Task: estimate the RPBE on rescaled r²SCAN geometries result for Si on one Mo site paired with F displaced from the center of a second, vacant Mo site in cubic Mo (molybdenum) [#229] (108-site supercell, 3.34 Å apart, on lattice sites 2.73 Å apart, sharing 1 host neighbour, F beside 5 Mo) (remark: the same calculation in r2SCAN missed its lab check on indium's pairs in Cu and Ag; may include binding to the vacancy beside F).
Answer: binding energy (positive for attraction) 0.103 eV